Simulation summary

atomic H adsorbed on Al/Ni-terminated NiAl(110) precovered with 8.5 H per nm² (1.64 nm² cell) was studied in rev-vdW-DF2 (remark: this method missed its lab check on clean surfaces; the clean surface's cell may differ in width), where its adsorption energy difference from the bare surface (positive if weaker) equals 0.29 eV.